Computed values

Formula	Space group	System	Theory	Remark	Top optical phonon [cm⁻¹]
Ti3Bi	Pm-3n	-	WC	without LO-TO splitting	291
ScNbO4	P21/c	-	r2SCAN meta-GGA	without LO-TO splitting	835
CaCo2O6	P-31m	+0.75% uniaxial strain parallel to [11-20]	r2SCAN meta-GGA	doubtful: the cells may differ in a second way, such as a distortion that only some of them made, so their differences needn't come from the stated change; without LO-TO splitting	685
TiPtCu4	F-43m	-	HSE06 hybrid DFT	without LO-TO splitting	374
Rb2MoCl4Br2	I4/mmm	-	r2SCAN meta-GGA	without LO-TO splitting	325
GaAl4N2As3	R3m	-0.75% equibiaxial strain in (0001)	r2SCAN meta-GGA	without LO-TO splitting	711
Ti2TaNbCu8	C2/m	-	DFT (PBEsol)	without LO-TO splitting	310
TiPt3S3Se5	Pm	-	rVV10	without LO-TO splitting	356